DFT results

InY3N (Pm-3m, no. 221) was studied in DFT (r2SCAN), where its calculated bandgap energy equals 0.00 eV.
A neutral Se-on-Te antisite (site 1 of 2) in Hf4SSe5Te2 (P3m1) (36-atom cell, from the pure elements) was studied in PET-MAD-S 1.6 (machine-learned potential) (remark: doubtful: it includes the strain energy of another functional's geometry), where its energy of formation equals -0.90 eV.
Within MACE-MPA-0+D3(BJ) (machine-learned potential), the (010) surface of IrRb4O4 (C2/m, no. 12) (6.5 Å thin film) is found to have a surface energy σ of 0.55 J m-2.
IrV3Zr2 (P6_3/mmc, no. 194) was studied in DFT-PBEsol, where its softest optical mode frequency at q = 0 (negative if unstable) equals 93.80 cm^-1.
Within DFT-PBEsol, ZnMg3Ge2O8 (R-3m, no. 166) is found to have an average high-frequency dielectric constant of 3.683, a zero-frequency electronic refractive index (directional average) of 1.919 and a birefringence (n_e − n_o) of -0.041.
Within SevenNet-l3i5 (machine-learned potential), CoFeMnV (F-43m, no. 216) is found to have a ΔE_f of -0.15 eV atom⁻¹.
The (101) surface of ZnAg2La3 (P4/mmm, no. 123) (10.6 Å thin film) was studied in TASK, where its calculated bandgap energy equals 0.00 eV.
Ni4Pt5Co4 (I4/m, no. 87) was studied in optPBE-vdW, where its magnetic moment equals 0.87 Bohr magnetons per atom.